amorphous 1:1:2 indium-gallium-zinc oxide, random atom, pristine structure | HSE06 ΔSCF on r²SCAN geometries (remark: not checked against measurements; a learned potential made the glass) | avg. ΔBE(O 1s) (48 sites, vs. mean O BE of the defect-free film) -0.04 eV | minimum ΔEB(O 1s) over 48 sites, referenced to the mean for O in the defect-free film -1.00 eV | Eb(O 1s, highest of 48 sites) − Eb(O 1s, defect-free film mean) 1.54 eV | O 1s ΔBE spread (1σ over 48 sites) 0.45 eV | mean core-level binding-energy shift ΔEB of O 1s (4 sites bonded to 2 Ga and 1 Zn, zero at the O average of the defect-free film) 0.32 eV | mean core-level binding-energy shift ΔEB of O 1s (4 sites bonded to 1 Ga and 2 Zn, zero at the O average of the defect-free film) -0.19 eV
α-quartz silicon dioxide (P3_221), potassium interstitial defect (K_i), spin state with total moment 1 μB for defect charge 0 and 0 μB for defect charge -1, metastable form of the defect at charge -1 | DD-r²SCAN (remark: one charge is never the lowest (negative U); such values missed their lab check) | Franck-Condon photoionization energy for electron release from charge -1 3.49 eV | vertical emission energy for radiative hole capture at charge state -1 7.10 eV
bare TiSi2 (001) substrate (C54 phase), surface Ti atom (bonded to 8 Si, and to C of the adsorbate; level with the adsorbate-free surface's top heavy atom) beside intact adsorbed W(CO)6, areal coverage of 0.64 per square nanometer | r²SCAN+rVV10 (remark: the thin slab distorts; the surface is metastable, as it has a lower form; at best metastable, as a reacted form is lower) | distance from Ti to its nearest bonded Si neighbour 2.56 Å | maximum bond distance r_max(Ti–Si) 2.89 Å | r(Ti_surf–C_ads) 2.44 Å
reaction dmap* → CH3N(CH3)CH2C(CH3)O* + H* on Ni/Si-terminated NiSi(111) precovered with 10.4 O per nm², 1.16 nm² cell, dmap: 1-dimethylamino-2-propoxide | optB88-vdW//rev-vdW-DF2 (remark: the same calculation in rev-vdW-DF2 missed its lab check on clean surfaces' barriers; the surface itself rearranges; the layer rearranges into a lower form than its reference; the layer has a lower arrangement that the search missed; the search may have missed a lower arrangement of the layer; may include a further rebuilding of the surface) | reverse activation barrier from the separately adsorbed products 1.92 eV
the gas-phase dissociative ionization e⁻ + RhOCl → RhO⁺ + Cl + 2 e⁻ | r²SCAN-D4//ωB97X-D3(BJ) (remark: not checked against measurements) | thermodynamic threshold energy at 0 K 12.32 eV
surface dissociation step CH3CH(CH3)NCH* + * → CH3CH(CH2)NCH* + H* on Al/Co-terminated CoAl(110) | optB88-vdW//rev-vdW-DF2 (remark: not checked against measurements) | reaction energy relative to isolated adsorbed species, without coadsorbate interactions -0.02 eV
(111)-oriented silicon in which every top surface atom carries one H atom, etch step (*Si)GeBr3 + H2O(g) → *SiH + GeBr3(OH)(g) (H2O breaking the last Ge-Si back bond), supercell cross-section 1.15 nm² | r²SCAN+rVV10 (remark: this method missed its lab check on barriers) | barrier height ΔE‡ above the adsorbed pre-reaction complex 2.36 eV | saddle-point energy relative to the separated-reactant asymptote 2.10 eV | backward barrier from the surface-bound products 1.91 eV | effective barrier (largest energy rise from an earlier to a later state along the pathway, including desorption) 2.36 eV
aniline adsorbed on bare CoSi2(111), ending in a Si-Co-Si trilayer, associative (non-dissociative) adsorption at 0.91 nm⁻² | rev-vdW-DF2 (remark: not checked against measurements) | adsorption energy E_ads (negative = exothermic) -1.09 eV
surface dissociation step Ti(NH2)F2* + * → Ti(NH)F2* + H* on N/Ti-terminated TiN(100) | rev-vdW-DF2 | N-H separation at the saddle point for the dissociating bond 1.42 Å | TS imaginary mode frequency with a frozen slab (absolute value) 1175 cm⁻¹ | net QTAIM charge on the adsorbate in the transition state -0.20 e | zero-point energy contribution to the forward activation barrier -0.16 eV
OH-terminated m-HfO2(-111) (terminal OH: 2.3 nm⁻², bridging OH: 2.3 nm⁻²), C atom (in C9H17HfN2O3; bonded to 3 H and N; one of 3 alike) of the adsorbed product of the step O-Hf(C5H5)(NMe2)2* + O3 → O-Hf(C5H5)(NMe2)(NMeCH2-OOOH)* (earlier: HfCp(NMe2)3 binds at O-H and loses NMe2 as HNMe2), areal coverage of 0.76 per square nanometer | PBEsol ΔSCF on r²SCAN+rVV10 geometries (remark: not checked against measurements; the product may have lower forms) | C 1s BE shift with respect to C attached to 3 H and one N in the free CpHf(NMe2)3 molecule -0.55 eV
gaseous AsH2(OSiMe3), name: (trimethylsiloxy)arsine | ωB97M-V//ωB97X-D3(BJ) (remark: not checked against measurements) | IP_vert 9.76 eV | adiabatic IE 8.80 eV | electron affinity E(optimized neutral) − E(optimized anion) 0.01 eV | anion vertical electron detachment energy (VEDE) 1.97 eV
a bilayer of α-In2Se3-type Ga2S3 (fourfold side down) in AbBcA CbBaC stacking, sites lettered from the bottom, anions in capitals | r²SCAN+rVV10 (remark: not checked against measurements) | valence band maximum at 0.31 of the way from Γ to M relative to the upper vacuum level -7.158 eV | layer-resolved VBM weight (layer 1, numbered bottom to top) 0.00 % | layer-resolved VBM weight (layer 2, numbered bottom to top) 100 % | vacuum-aligned CBM at M (top-side vacuum reference) -6.567 eV | layer-projected weight of the conduction band minimum (CBM) on layer 1 from the bottom 99 % | layer-projected weight of the conduction band minimum (CBM) on layer 2 from the bottom 1 %
clean NiO(100), etch step *OH + *OH → *O + H2O(g) (H2O forming from OH and a neighbouring OH; once the site has reacted with 2 HCl), 1.38 nm^2 surface supercell | r²SCAN+rVV10 (remark: no Hubbard U) | Bader charge of the reacting H atom in the activated complex 0.62 e
amorphous 1:1:4 indium-gallium-zinc oxide, O atom (bonded to 2 Ga and 1 Zn; to 2 Ga and 2 Zn without the defect; 3.86 Å from the defect) at an O vacancy holding one H (charge +1; as H on metal; the missing O was bonded to 1 In and 2 Zn; nearest metals Zn at 1.8 Å, In at 2.0 Å, Zn at 3.0 Å, Zn at 3.1 Å and Ga at 3.1 Å) | r2SCAN (remark: not checked against measurements; a learned potential made the glass; without the cell's charged background, about 0.2 eV higher per unit of positive charge; with the core hole its sign may differ) | initial-state ΔBE(O 1s) vs. the O mean in the defect-free film 0.42 eV | O 1s BE shift (initial state only, same atom, defective minus pristine) -0.28 eV
the aqueous cleavage of the Si-N bond of Si(NH2)2F-NHSiH3 (a cluster model of silicon nitride) by HF with H3O⁺, 3 further explicit waters, etchant at 1 mol/L, its parts already together, associative path | ωB97M-V/SMD//B3LYP-D4 (remark: this method missed its lab check; the change with temperature is unreliable; probably overstates the barrier, as another protonated group would leave first; ωB97M-V's Si-N barriers are far below those from measured etch rates) | Gibbs free energy of activation ΔG‡ at 80 °C for the greatest climb from the reactants or any previously reached minimum 26.3 kJ mol⁻¹ | log10 k (Eyring, per bond, k in s⁻¹, 80 °C, 1 M preassociated etchant) 9.0
bilayer HfS2 (antiparallel, AbC AcB stacking), 4 GPa pressure applied perpendicular to the layers, first letter is the lowest site, anion sites in capitals | LDA (remark: not checked against measurements) | vertical distance between the nearest atomic planes of adjacent layers 2.574 Å | electrostatic potential difference (vacuum above minus vacuum below) 62.4 mV | interlayer shear phonon frequency with the layers treated as rigid 22.1 cm⁻¹ | layer-breathing mode (LBM) frequency for rigid layers 54.7 cm⁻¹ | avg. ESP at upper-layer atoms minus avg. ESP at lower-layer atoms 42.3 mV